Simulation summary

| formula | symmetry | case | functional | remark | result |
|---|---|---|---|---|---|
| copper iron sulfide Cu3FeS4 | I-42m, No. 121 | Bi_Fe, sublattice concentration 1/4 | HSE06 hybrid DFT | - | M_tot per cell 8.994 μB; largest atomic spin magnetic moment 3.754 μB |
| Zr2N2O | Immm | V substituting for Zr, under +3% of biaxial strain in the (100) plane (on the ordered crystal's own axes), 25% V | DD-RSH-CAM | - | M_tot per cell 1 μB; largest atomic spin magnetic moment 1.057 μB |
| K2TiSnO6 | P4mm | In substituting for Sn, 1 in 4 | HISS | - | M_tot per cell 9 μB; largest atomic spin magnetic moment 0.717 μB |
| Bi4Ge3O12 | I-43d, No. 220 | In_Ge, sublattice concentration 1/6 | TASK | - | M_tot per cell 1 μB; largest atomic spin magnetic moment 0.067 μB |
| Al6As5Sb | C222, No. 21 | V_As^0 (site 2 of 3), supercell size: 24 atoms | r2SCAN meta-GGA | doubtful: the moment doesn't fit the electron count, so bands are partly filled on this k-mesh | M_tot per cell 0.778 μB; largest atomic spin magnetic moment 0.087 μB |
| Zr6Si2O15F | P1 | middle pair | r2SCAN+D3(BJ)-ATM | - | M_tot per cell 0.000 μB; largest atomic spin magnetic moment 0.420 μB; pair interaction energy (negative = attractive) -0.110 eV |
| CaV2O5 | Pmmn | Fe substituting for Ca, 1 in 4 | r2SCAN meta-GGA | not the ground state | M_tot per cell 12 μB; largest atomic spin magnetic moment 3.628 μB |
| potassium tantalum niobium oxide K2TaNbO6 | Cm, No. 8 | Mo_Ta, sublattice concentration 1/4 | r2SCAN meta-GGA | doubtful: the moment doesn't fit the electron count, so bands are partly filled on this k-mesh | M_tot per cell 0.556 μB; largest atomic spin magnetic moment 0.221 μB |
| HfO6RaSnSr | F-43m, No. 216 | Nb_Hf, sublattice concentration 1/4 | HLE16 | - | M_tot per cell 1.001 μB; largest atomic spin magnetic moment 0.881 μB |
| 2H-CuAlO2 | P63/mmc | Ru substituting for Al, 25% Ru | r2SCAN meta-GGA | - | M_tot per cell 1 μB; largest atomic spin magnetic moment 0.816 μB |
| In2Al4P5Sb | P3m1 | neutral In interstitial, 36-atom cell | GGA-PBEsol | doubtful | M_tot per cell 0.333 μB; largest atomic spin magnetic moment 0.009 μB |
| cadmium mercury zinc sulfide Cd3HgZn3S7 | R3m, No. 160 | V_Cd^0 (site 2 of 3), supercell size: 42 atoms | r2SCAN meta-GGA | doubtful: the moment doesn't fit the electron count, so bands are partly filled on this k-mesh | M_tot per cell 1 μB; largest atomic spin magnetic moment 0.231 μB |
| TaCrAlC | P-6m2 | neutral Al vacancy (next to 6 Al and 6 Ta), 32-atom cell | r2SCAN meta-GGA | doubtful | M_tot per cell 12.54 μB |
| gallium sulfide GaS | R-3m, No. 166 | Ta_Ga, sublattice concentration 1/14 | r2SCAN+D3(BJ) | - | M_tot per cell 2 μB; largest atomic spin magnetic moment 0.976 μB |
| barium strontium chloride Ba2SrCl6 | P-62m, No. 189 | S_Cl (12-fold site), dopant: S, 8.33% | r2SCAN meta-GGA | - | M_tot per cell 1 μB; largest atomic spin magnetic moment 0.773 μB |
| K2O3S | P-3m1, No. 164 | Ba_K (site 3 of 3), sublattice concentration 1/12 | GGA-PBEsol | - | M_tot per cell 1 μB; largest atomic spin magnetic moment 0.141 μB |
| Sb2Se2Te | R3m, No. 160 | Re_Sb (next to 6 Se), dopant: Re, 7.14% | HSE06 hybrid DFT | - | M_tot per cell 2 μB; largest atomic spin magnetic moment 1.720 μB |
| sodium aluminum fluoride NaAlF4 | P2_1/m, No. 11 | Zn_Al, sublattice concentration 1/4 | rMS-RPBEl | - | M_tot per cell 1 μB; largest atomic spin magnetic moment 0.229 μB |
| MgCd2STe2 | P3m1 | V substituting for Cd (next to 3 S and 1 Te), 1 in 8 | r2SCAN meta-GGA | - | M_tot per cell 3 μB; largest atomic spin magnetic moment 2.473 μB |
| barium hafnium iron oxide Ba3HfFe2O9 | P-3m1, No. 164 | O_i^0, supercell size: 30 atoms | LDA+U | - | M_tot per cell 16 μB; largest atomic spin magnetic moment 3.635 μB |
| Ru2CoNi2Al5 intermetallic | P4/mmm, No. 123 | Al_Ni^0, supercell size: 40 atoms | optPBE-vdW | doubtful | M_tot per cell 1.753 μB |
| Al3Ge2O14SbSr3 | P321, No. 150 | Sc_Sr, sublattice concentration 1/6 | r2SCAN meta-GGA | - | M_tot per cell 1 μB; largest atomic spin magnetic moment 0.176 μB |
| calcium iridium oxide Ca4IrO6 | R-3c, No. 167 | La_Ca (8-fold site), sublattice concentration 1/16 | TASK | - | M_tot per cell 3 μB; largest atomic spin magnetic moment 0.548 μB |
| Ge3O8Ti | P2/m, No. 10 | V_Ge^0 (site 1 of 2), supercell size: 48 atoms | r2SCAN meta-GGA | doubtful: the moment doesn't fit the electron count, so bands are partly filled on this k-mesh | M_tot per cell 2.334 μB; largest atomic spin magnetic moment 0.746 μB |